compound & space group & case & theory & remark & E$_{vac}$ − E$_{CBM}$ [eV] & observed \\
\hline
r-BN & - & nanosheet, 1-layer-thick film & HSE06@PBE & - & 0.98 & BN (cubic, F-43m): electron affinity = -0.3 eV \\
ordered In$_{0.25}$Ga$_{0.25}$Al$_{0.5}$Sb & Cm & (010) surface plane, 8.8 Å thin film & DFT-r2SCAN & - & 4.03 & - \\
MgCd$_4$Se$_2$Te$_3$ & I$\bar{4}$m2, #119 & (100) surface plane, 9.0-Å-thick slab & vdW-DF & - & 3.72 & - \\
NbSi3C4 & P3m1 & (11-20) surface, 6.3 Å film & DFT-PBEsol & - & 4.23 & - \\
HfZrSeS$_5$ & Pm, #6 & nanosheet, 2L & HSE06@PBE & doubtful: the step to a band edge, which was taken from another method's bands, may not hold here & 4.37 & - \\
wurtzite AlSb & - & (10$\bar{1}$0) surface plane, 15.2-Å-thick slab & DFT-PBE & - & 3.83 & AlSb (zincblende, F-43m): electron affinity = 3.65 eV \\
Au$_2$O$_3$ & Fdd2, #43 & (010) surface plane, 13.0-Å-thick slab & DFT-PBEsol & - & 5.98 & - \\
In$_2$SeS & - & nanosheet & DFT (LDA) & doubtful & 4.65 & - \\
AlN & - & (11$\bar{2}$0)-oriented film, approximately 11 Å thick, with Ga on the outermost Al sites & DFT-PBE & - & 3.45 & - \\
LaAlH6 & R-3m & (11-20) surface, 9.7 Å film & DFT-PBEsol & - & 3.25 & - \\
Cd2PCl & - & (11-20) film, about 9 Å thick (on the ordered crystal's own axes), with Bi for the outermost P & r2SCAN+D3(BJ) & - & 3.92 & - \\
SnPtS$_4$ & C2/m, #12 & nanosheet, 3L & DFT (LDA) & - & 5.38 & - \\